Calculated properties

| compound | symmetry | case | method | result |
|---|---|---|---|---|
| Ag2MgSiTe4 | I-42m | (001) surface, ending in half a plane of Ag over 2 Te | r2SCAN+rVV10 | outward relaxation of surface Ag atoms relative to the slab center -1.30 Å |
| K2NaTlO3(100) surface | P2_1/c | K-terminated, with Na beneath | r²SCAN | isotropic surface stress f (tensile positive) 0.1 N/m |